Computed values

1. cubic RbCoBr₃ [Pm3̄m, No. 221]: r2SCAN+U energy of formation -1.19 eV/atom
2. trigonal BaLaZn₂Sn₂ [P3̄m1, No. 164]: DFT-r2SCAN energy of formation -0.69 eV/atom
3. tetragonal KNi₄Be₂As₂ [P4/mmm, No. 123]: isotropic Eliashberg theory in PBEsol superconducting temperature by isotropic Eliashberg theory 0.0 K
4. monoclinic Na₂SnSe₂S [Cc, No. 9]: DFT-HSE06 calculated least direct gap 2.22 eV
5. Cs2AgNbSe4 [Fddd]: DFT-r2SCAN energy of formation -1.13 eV/atom
6. tetragonal BaAl₂Te₄ [I422, No. 97]: HSEsol calculated band gap 2.20 eV
7. hexagonal K₃Au₅ [P6̄m2, No. 187]: DFT-r2SCAN net moment 0.00 μB/atom
8. cubic K₃SeF [Pm3̄m, No. 221]: HSE06 under pressure (with r2SCAN's cells and pressures) HSE06 gap's slope with the logarithm of the volume -4.46 eV, least direct HSE06 gap's slope with the logarithm of the volume -4.46 eV